Calculated properties

| Crystal | Symmetry | System | Theory | Result |
|---|---|---|---|---|
| Ca4Bi2O9 | P-3c1 | - | r2SCAN | depth of the self-trapped hole's level 1.83 eV; hole self-trapping energy 0.582 eV |
| Lu$_{2}$NiAg | P4/mmm | - | r2SCAN | volume 19.9 Å³/atom |
| ZnSb2O6 | P42/mnm | (001) surface | r2SCAN | surface energy 1.76 J/m2 |
| K$_{2}$AgNbS$_{4}$ | Fddd | - | r2SCAN | net magnetic moment 0.00 μB/atom |